First-principles data

zinc-blende InP [F-43m], (110) surface, 10.4 Å film by DFT-PBEsol -> computed smallest valence-to-conduction band gap at the same k-point 1.115 eV [experimental value: bulk InP (F-43m): band gap 1.35 eV (300 K)]
Al2AsSb [R3m], (11-20) surface, 6.3 Å film by DFT-HSE06 -> ionization energy 5.5 eV